{"compound": "Si–H oxidation in Si(GeH₃)(SiH₃)(OH)–H (SiGe cluster model) by H₂O₂(aq)", "system": "with 3 extra water molecules treated explicitly, 1 mol L⁻¹ etchant, oxidation via a multistep mechanism", "method": "LC-ωPBE-D3(BJ)/SMD//B3LYP-D4", "remark": "this method missed its lab check", "Gibbs energy of the reactant complex relative to the separated reactants (25 °C) [kJ/mol]": 23.3, "Gibbs energy of the intermediate relative to the separated reactants (adduct, 25 °C) [kJ/mol]": 81.2, "Gibbs energy of the second transition state relative to the separated reactants (H-O forms, Si-H breaks, O-O breaks and H transfer, 25 °C) [kJ/mol]": 145.1, "Gibbs energy of the product complex relative to the separated reactants (25 °C) [kJ/mol]": -421.5}
{"compound": "amorphous SiO2 with 4.1 OH per nm²", "system": "reaction Ru(cymene)(chd) → Ru(cymene)* + chd (with further changes of bonds; Ru(cymene)(chd) = (1,3-cyclohexadiene)(p-cymene)ruthenium), 1.45 nm² cell", "method": "HSE06-D3(BJ)//r2SCAN+rVV10", "remark": "not checked against measurements; one patch of a glass that a learned potential made; the slab has a lower form", "reaction energy (from the separated reactants to the separated products, with the surface annealed) [eV]": 0.84}
{"compound": "gas-phase dissociative electron attachment e⁻ + SeMeBr → SeBr + CH3⁻", "method": "r2SCAN-D4//ωB97X-D3(BJ)", "remark": "not checked against measurements", "thermochemical threshold energy at 0 K [eV]": 2.48}
{"compound": "zinc-blende BP", "space_group": "F-43m", "system": "interstitial Si, neutral, 1e20 defects/cm³", "method": "r2SCAN + T-matrix and Boltzmann transport", "remark": "this method missed its lab check", "lattice thermal conductivity at 300 K (free paths limited by boundaries to 20 nm) [W/(m K)]": 24.7, "lattice thermal conductivity at 300 K (free paths limited by boundaries to 100 nm) [W/(m K)]": 50.2, "lattice thermal conductivity at 300 K (free paths limited by boundaries to 1000 nm) [W/(m K)]": 84.4}
{"compound": "adatom of silicon on the CrB-type CaSi(001) surface terminated by both Ca and Si atoms", "system": "non-reconstructed surface", "method": "DFT (r2SCAN)", "remark": "not checked against measurements; a lower path may exist; uses lower magnetic states in which it wasn't relaxed; this ideal face wouldn't be stable in equilibrium", "Vineyard attempt frequency (across [100]) [THz]": 23, "magnitude of the saddle's imaginary frequency (across [100]) [THz]": 3.3}
{"compound": "RhCl2 adsorbed on Rh(111) precovered with 9.9 O per nm²", "system": "1.01 nm² cell", "method": "RPBE//rev-vdW-DF2", "remark": "the same calculation in rev-vdW-DF2 missed its lab check on clean surfaces; the layer rearranges into a higher form than its reference, and a lower one may exist; the search may have missed a lower arrangement of the layer", "formation energy (against Rh(s), HCl(g) and H2(g)) [eV]": 1.63, "change in adsorption energy from the clean surface (positive if weaker) [eV]": 2.02}
{"compound": "gas-phase ClO₂F fragmenting into ClOF and atomic oxygen", "method": "B2GP-PLYP-D3(BJ)//ωB97X-D3(BJ)", "remark": "not checked against measurements", "bond dissociation energy at 0 K [eV]": 2.96}
{"compound": "P-4m2 Si₃Ge with 1.56% of the Ge atoms replaced by P (1.9×10²⁰ cm⁻³)", "system": "chemically ordered alloy, periodic neutral impurities, r2SCAN lattice of the undoped host", "method": "DFT (r2SCAN)", "remark": "not checked against measurements", "change from spin-orbit coupling in the Fermi level's depth in the band (undoped host with as many electrons in rigid bands) [eV]": 0.000}
{"compound": "intact Si–Si bond close to the SiO₂/Si(001) interface", "system": "0.2 Å into the amorphous SiO2 from interface 2, total charge 0, reaction: Si-Si + HF → Si-F + H-Si", "method": "RPBE", "remark": "one path at one site in one model; not checked against measurements", "forward barrier [eV]": 0.78, "reverse barrier [eV]": 1.90, "reaction energy (final less initial state) [eV]": -1.12}
{"compound": "clean Si(001)-2×1", "system": "band of the rock of SiH2 bonded to Si (mixed with the wag of SiH2 bonded to Si; one mode per cell) at the reacting site after the step Si2H6(g) → Si2H5* + H* (at the two atoms of one dimer (bare Si and bare Ge)), 2.4 nm² cell", "method": "r2SCAN+rVV10", "remark": "the product may have lower forms", "share of the named motion in the band [%]": 48}
{"compound": "the reaction SiCl3F* → SiCl2F* + Cl* on Si-terminated MnP-type RhSi(011) (axes b < a < c)", "method": "RPBE//rev-vdW-DF2", "remark": "further bonds break past the saddle", "energy of the transition state relative to the gas-phase reactant [eV]": 1.36}
{"compound": "amorphous In-Ga-Zn oxide (In:Ga:Zn = 1:3:2)", "system": "O atom (bonded to 2 In and 2 Zn at 1.92 to 2.14 Å), defect-free, quenched sample 7", "method": "r2SCAN with semicore states", "remark": "such values missed their lab check; a learned potential made the glass", "quadrupole coupling C_Q of ¹⁷O [MHz]": 2.82}